Co₅RuMoW (C2); r2SCAN meta-GGA; volume: 11.7 Å³/atom
Ru₂TaZrBa₄O₁₂ (R-3m), ε_biax = +1% in the (0001) plane; r2SCAN meta-GGA; lattice constant a: 5.939 Å; lattice constant c: 28.48 Å; density: 6.960 g/cm³; mean distance to the nearest neighbour: 2.180 Å; shortest distance from Ta to its first shell of neighbours: 2.013 Å; longest distance from Ta to its first shell of neighbours: 2.013 Å
RuFe3Cd4 (P4/mmm); PBEsol+DMFT; largest lasting moment of a d shell in the paramagnet: 2.474 μB; largest instantaneous moment of a d shell: 2.640 μB
Fe₂Ti₂Zr₂As₃ (Amm2); PBEsol+DMFT; largest lasting moment of a d shell in the paramagnet: 0.566 μB; largest instantaneous moment of a d shell: 1.851 μB; mass enhancement of the quasiparticles: 1.457
In₂LiAgTe₄ (Aem2); DFT-LDA (remark: doubtful: it includes the strain energy of another functional's geometry); energy relative to the I-4 order: 31.97 meV/atom
Sn₂NbSe₂Te₄ (P3m1); rVV10; energy of formation: -0.17 eV/atom
CuPd₇ (Fm-3m); GFN1-xTB (tight binding); volume: 15.5 Å³/atom
Ni₂ZrSi (P6₃/mmc); SevenNet-l3i5 (machine-learned potential); energy of formation: -0.74 eV/atom
Co₅NbTi₄ (P4/mmm); DFT (PBEsol); density of states within about 0.2 eV of the Fermi level: 1.003 states/eV per atom; spin polarisation near the Fermi level: 9.74 %; largest spin moment on one atom: 0.724 μB
SnCu₂SiF₁₂ (P-1); HSE06 hybrid DFT; calculated band gap: 4.19 eV
BiIrF6 (R-3); MACE-MPA-0 (machine-learned potential); elastic constant C44: 27.73 GPa; Poisson's ratio (Hill average): 0.219; longitudinal speed of sound in a polycrystal: 2.588 km/s; transverse speed of sound in a polycrystal: 1.552 km/s; elastic Debye temperature: 202.1 K
TiZr₃O₈ (P-43m), pressurized to 2.5 GPa; r2SCAN meta-GGA (remark: doubtful); hole mass (harmonic mean over directions): 2.360 m_e